Simulation summary

Within DFT-PBE, GeTiN2 [R-3m, No. 166] (remark: doubtful) is found to have a density of electronic states g(E) within roughly 0.2 eV on either side of the Fermi level of 0.137 states/eV per atom.
TiSi [Cmmm, No. 65] (ε_[100] = -2%, uniaxial) was studied in DFT (LDA), where its density of electronic states g(E) within roughly 0.2 eV on either side of the Fermi level equals 0.538 states/eV per atom, its elastic strain energy equals 2.590 meV per atom and its σ (uniaxial, tension positive) equals -2.882 GPa.
Within DFT (LDA), ZrTa2 [I4/mmm, No. 139] (ε_[001] = -1.5%, uniaxial) is found to have a density of electronic states g(E) within roughly 0.2 eV on either side of the Fermi level of 1.348 states/eV per atom, an avg. Fermi velocity v_F of 3.581 10⁵ m/s, an elastic strain energy of 2.062 meV per atom and a σ (uniaxial, tension positive) of -1.998 GPa.
WReS2Te2 [P-6m2] was studied in PBE+D3(BJ), where its density of electronic states g(E) within roughly 0.2 eV on either side of the Fermi level equals 0.374 states/eV per atom.
Within LAK, hexagonal Ag2O is found to have a density of electronic states g(E) within roughly 0.2 eV on either side of the Fermi level of 0.596 states/eV per atom and an avg. Fermi velocity v_F of 3.195 10⁵ m/s.
Co4NbZrSi4 [C2/m] was studied in DFT-PBE, where its density of electronic states g(E) within roughly 0.2 eV on either side of the Fermi level equals 0.488 states/eV per atom.
Within optB86b-vdW, GeTe2 [P42/nmc] is found to have a density of electronic states g(E) within roughly 0.2 eV on either side of the Fermi level of 0.395 states/eV per atom.
Within LDA+SOC, LiAl2 [Fm-3m, No. 225] (with the lattice vectors of AuAl2) is found to have a density of electronic states g(E) within roughly 0.2 eV on either side of the Fermi level of 0.387 states/eV per atom and an avg. Fermi velocity v_F of 10.73 10⁵ m/s.
Within DFT-PBE, LaIrGe3 [I4mm, No. 107] is found to have a density of electronic states g(E) within roughly 0.2 eV on either side of the Fermi level of 0.315 states/eV per atom.
Within revPBE, K2NiF4-type Sr2RuO4 (biaxially strained by -2.4% in the (001) plane, cell otherwise fixed) is found to have a density of electronic states g(E) within roughly 0.2 eV on either side of the Fermi level of 0.433 states/eV per atom.
Within DFT-PBEsol, Li4NiPdAs4 [C2/m] (+1% biaxial strain in the (001) plane) is found to have a density of electronic states g(E) within roughly 0.2 eV on either side of the Fermi level of 0.199 states/eV per atom, an elastic strain energy of 1.110 meV per atom and an average in-plane stress (σ_xx + σ_yy)/2 (tensile > 0) of 1.140 GPa.
PtIrNi2Si2 [P3m1, No. 156] was studied in DFT (LDA), where its density of electronic states g(E) within roughly 0.2 eV on either side of the Fermi level equals 0.366 states/eV per atom.
HfTiTaN3 [P3m1, No. 156] was studied in LDA+SOC, where its density of electronic states g(E) within roughly 0.2 eV on either side of the Fermi level equals 0.375 states/eV per atom.
Ag3Zn [Pm-3m, No. 221] (with the lattice vectors of Hg3Zn) was studied in PBE+SOC, where its density of electronic states g(E) within roughly 0.2 eV on either side of the Fermi level equals 0.347 states/eV per atom.
Within DFT-r2SCAN, VWN2 [R-3m] (on the lattice of ZrWN2) is found to have a density of electronic states g(E) within roughly 0.2 eV on either side of the Fermi level of 0.536 states/eV per atom, an avg. Fermi velocity v_F of 3.687 10⁵ m/s, a spin polarization near E_F of 29.36 % and a maximum site-projected spin moment of 2.069 μB.
Within DFT-PBE, Ag2CdMg [Pmm2] (on the lattice of Ag2CdTl) is found to have a density of electronic states g(E) within roughly 0.2 eV on either side of the Fermi level of 0.381 states/eV per atom.